First-principles data

Crystal & Symmetry & System & Method & Volume [Å³/atom] \\
\hline
TiVSi4 & F222 & at 3 GPa & MACE-MPA-0 (machine-learned potential) & 13.0 \\
monoclinic YLuSi$_2$O$_7$ & C2, #5 & under uniaxial strain of +1.6% in the [001] direction & r2SCAN meta-GGA & 12.9 \\